compound, symmetry, system, method, mean radial displacement of the defect's first coordination shell (positive outward) [Å], largest displacement magnitude among host-lattice atoms [Å]
spinel zinc gallate, -, "neutral V_O defect, 28-atom cell", GGA-PBEsol, -0.098, 0.335
Pb2MgSeTe2, P3m1, "neutral Se_Pb defect (next to 3 Se and 3 Te), 24-atom cell", GGA-PBEsol, 0.124, 0.318
ordered Si0.75Ge0.25O2, C2, "neutral Ge_Si defect (site 1 of 2), 24-atom cell", r2SCAN meta-GGA, 0.119, 0.156
CsCl-type LiHg, -, "neutral Li_Hg defect, 32-atom cell", GGA-PBEsol, 0.068, 0.068
LiGe2N3, Cmc2_1, "neutral V_N defect (3-fold site), 36-atom cell", r2SCAN meta-GGA, -0.104, 0.235
Pb3SeTe2, P-3m1, "neutral V_Pb defect (next to 3 Se and 3 Te), 24-atom cell", GGA-PBE, 0.053, 0.210
CdZn3SeSTe2, Cm, "neutral Se_Cd defect, 32-atom cell", GGA-PBE, 0.070, 0.281
orthorhombic tridymite (silica), C222_1, "neutral V_Si defect, 36-atom cell", GGA-PBE, -0.162, 0.868
HfSiC2, P3m1, "neutral Si-on-Hf antisite (site 2 of 3), 36-atom cell", r2SCAN meta-GGA, -0.199, 0.317
MnPS3, C2/m, "neutral Mn vacancy, 30-atom cell", rev-vdW-DF2, 0.081, 0.145
Ge3Si5, R3m, "neutral Ge vacancy (site 2 of 3), 32-atom cell", GGA-PBEsol, -0.204, 0.220
Al2Pd3, I4/mmm, "neutral V_Pd defect (14-fold site), 25-atom cell", r2SCAN meta-GGA, -0.021, 0.070
FeNiF4, Cmmm, "neutral V_F defect (next to 1 Fe and 2 Ni), 24-atom cell", GGA-PBE, -0.050, 0.124
CuZnS2, P-4m2, "neutral V_S defect, 32-atom cell", r2SCAN meta-GGA, 0.536, 0.540
HfZrO4, Cmmm, "neutral Zr vacancy, 24-atom cell", GGA-PBEsol, 0.159, 0.164
ordered PtSi0.25Ge0.75, Pm, "neutral V_Pt defect (site 1 of 4), 32-atom cell", GGA-PBEsol, -0.084, 0.189